Calculated properties

Crystal, Symmetry, System, Method, Remark, Result
Sc6SiS5, #12, "substitutional In on the Si site (In_{Si}), 1 in every 4 substituted", LDA, doubtful: it includes the strain energy of another functional's geometry, substitution energy E_sub 1.7 eV
MgIrZn2, #139, "substitutional Ru on the Ir site (Ru_{Ir}), 1 in every 9 substituted", r2SCAN, -, cell parameter a 3.796 Å; c lattice constant 7.934 Å; mean dopant–neighbour distance over the 12 closest atoms 2.726 Å; ΔV/V (per-atom volumes) -0.075 %
Ta2AlC MAX phase, #194, "substitutional Be on the Al site (Be_{Al}), x_Be = 12.5%", r2SCAN, -, cell parameter a 3.072 Å; c lattice constant 13.86 Å; mean dopant–neighbour distance over the 12 closest atoms 2.936 Å; ΔV/V (per-atom volumes) -0.688 %
NbMo2Si6, #21, "substitutional Hf on the Mo site (Hf_{Mo}), 1 in every 8 substituted", r2SCAN+rVV10+SOC, "doubtful: the average over energy may be far from the value at the Fermi level itself, and can even change the other way", density of states within about 0.4 eV of the Fermi energy 0.273 states/eV per atom
Hf5Nb3CN7, #6, "neutral Nb vacancy defect (Vac_{Nb}) (site 2 of 3), 32-site supercell", mTASK, -, density of states within about 0.4 eV of the Fermi energy 0.247 states/eV per atom
ZrNb2C2, #71, "(100) surface plane, film 4.8 angstroms in thickness", HSEsol, doubtful: it includes the strain energy of another functional's geometry, surface energy per unit area 3.5 J/m2
ScAuCuGa, #216, "substitutional Pd on the Cu site (Pd_{Cu}), 1 in every 8 substituted", SevenNet-l3i5 (machine-learned potential), -, substitution energy E_sub -1.0 eV
BaAg4As2, #136, "(001) surface plane, film 10.7 angstroms in thickness", HISS, doubtful: it includes the strain energy of another functional's geometry, surface energy per unit area 0.7 J/m2
InSb5Te9, #156, "substitutional Si on the Sb site (Si_{Sb}) (site 4 of 5), x_Si = 6.67%", LDA, "doubtful: the moment doesn't fit the electron count, so bands are partly filled on this k-mesh", net magnetic moment of the simulation cell (spin only) 0.502 Bohr magnetons; maximum site-projected spin moment 0.067 Bohr magnetons
Sc4ZrN4, #87, "(100) surface plane, film 10.7 angstroms in thickness", PET-MAD-S 1.6 (machine-learned potential), -, surface energy per unit area 2.0 J/m2
ordered Zr0.75Ti0.25S2, #166, "2D form, 3 ML", r2SCAN+rVV10, -, ionization potential 6.6 eV
In3AlN4, Pmn21, "neutral In vacancy (site 2 of 3), 32-atom cell, from the pure elements", r2SCAN+D4, -, ΔE_f 6.2 eV
ordered Cd0.8Hg0.2Se, #119, -, r2SCAN+D3(BJ), -, average electron effective mass 0.06 m₀
ThZrTiO6, #8, -, r2SCAN, -, "relative permittivity ε_r (electronic contribution, averaged over directions) 4.582; mean long-wavelength refractive index 2.140"
TaW2Mo, #71, "(010) surface plane, film 4.5 angstroms in thickness", vdW-DF3-opt1, -, workfunction 4.7 eV
Li2BeSiTe4, #82, "substitutional Zn on the Li site (Zn_{Li}) (site 1 of 2), 1 in every 8 substituted", HSE06, -, theoretical largest gap near E_F 1.968 eV; theoretical gap between the highest occupied and lowest unoccupied levels 0.000 eV
Sc6BiO12, #148, "neutral O vacancy defect (Vac_{O}) (3-fold site), 38-atom cell, chemical potentials of the pure elements", r2SCAN, -, ΔE_f -0.8 eV
LaIrAl2, Cmcm, -, vdW-DF-C09, -, density of states within about 0.2 eV of the Fermi energy 0.698 states/eV per atom
roquesite (CuInS2), -, "substitutional Gd on the In site (Gd_{In}), 1 in every 8 substituted", MVS, -, net magnetic moment of the simulation cell (spin only) 7 Bohr magnetons; maximum site-projected spin moment 6.788 Bohr magnetons
LaMnSi, #129, "(100) surface plane, film 6.0 angstroms in thickness", PBEsol, -, total magnetic moment per atom 0.5 μB per atom
LaAlPbGe, #156, -, OFR2, doubtful: it includes the strain energy of another functional's geometry, E_form -0.4 eV atom⁻¹
Hf3TaS2Se6, #10, "2D form, 2 ML", BEEF-vdW, -, workfunction 5.2 eV
ScZr4N4, #87, "substitutional P on the N site (P_{N}), 1 in every 16 substituted", MS-B86bl, -, density of states within about 0.4 eV of the Fermi energy 0.360 states/eV per atom
ordered LaGa0.5Al2.5, #38, -, HSE06, -, density of states within about 0.4 eV of the Fermi energy 0.281 states/eV per atom